Simulation summary

monoclinic Ga2AlAs3 (Cm) / DFT (PBE) / calculated band gap: 0.50 eV
Sc2GaAlS6 (R3), neutral Ga-on-Sc antisite (site 1 of 2), 30-atom cell / HSE06 hybrid DFT / calculated widest gap near the Fermi level: 2.277 eV / calculated gap between filled and empty levels: 2.277 eV
monoclinic Hg3S2Se (Cm), (010) face, 12.6 Å thick / DFT (PBEsol) / surface energy: 0.20 J/m2
quaternary Heusler VFeCoSi / SevenNet-0 (machine-learned potential) / volume: 11.3 Å³/atom
ZnGePAs (R3m) / WC / calculated band gap: 0.00 eV
orthorhombic Pt2GaSb (Pmn21), (100) face, 3.8 Å thick / DFT (PBEsol) / density of states within about 0.2 eV of the Fermi level: 0.606 states/eV per atom
rhombohedral Ti8C5 (R-3m) / DFT (PBE) / lattice constant a: 6.134 Å / lattice constant c: 14.87 Å [measured: a = 6.115, c = 14.9 Å (trigonal ordered)]
monoclinic ordered Sb2Se0.5S2.5 (Cm) / PBE0@PBE / calculated band gap: 0.76 eV
Al2O3, (0001) film, about 11 Å thick, with In for the outermost Al / r2SCAN meta-GGA / electron affinity: 2.15 eV
β-Zr2N2S, (11-20) face, 5.4 Å thick / DFT-LDA / electron affinity: 5.07 eV
monoclinic In8TeSeS6 (Cm), neutral Se-on-S antisite defect (site 4 of 4), relative to the pure elements, supercell of 32 atoms / DFT (PBE) / formation energy: 0.10 eV
MoPt2-type VPt2 (Immm), (010) surface, 9.5 Å film / DFT (PBE) / mean distance to the nearest neighbour: 2.660 Å / distance between the film's outermost nuclei: 7.675 Å / shortest distance between two atoms: 2.609 Å
alpha-quartz SiO2 (P3221), (0001) face, 7.3 Å thick / DFT (PBE) (remark: doubtful: it includes the strain energy of another functional's geometry) / surface energy: 2.30 J/m2 [measured: SiO2 (quartz, P3121): mean surface energy 0.78 J/m² (powder)]
tetragonal Zr2CN (P4/nmm) / DFT-LDA / density of states within about 0.4 eV of the Fermi level: 0.200 states/eV per atom
ZrSn2Se3S3, sheet / WC (remark: doubtful) / electron affinity: 5.73 eV
trigonal ordered Sn0.125Si0.375Ge0.5 (P3m1), neutral vacant Si site (site 3 of 3), relative to the pure elements, supercell of 32 atoms / r2SCAN+rVV10 / formation energy: 2.80 eV